Computed values

Formula	Space group	Case	Theory	Remark	Result
(0 1 0)-oriented double perovskite Y2CoMnO6 surface	-	8.3 Å film	r²SCAN+rVV10	-	E_vac − EF 5.07 eV
monoclinic ordered CdS0.2Te0.8	Cm	neutral Vac_Cd defect (site 3 of 5), 30-atom cell	HSE06	doubtful: the moment doesn't fit the electron count, so bands are partly filled on this k-mesh	theoretical largest energy gap near the Fermi level 1.261 eV; theoretical E_gap (HOMO-LUMO) 0.000 eV; cell spin magnetic moment 0.505 Bohr magnetons; largest local spin magnetic moment μ_spin 0.122 Bohr magnetons
(1 0 1)-oriented tetragonal V5MoMn4 surface	P4/mmm	11.3 Å film	AM05	-	theoretical band gap Eg 0.00 eV
Fe3Pt	I4/mmm	-	PBEsol	-	lowest zone-center optical phonon frequency (negative if imaginary) 86.86 cm⁻¹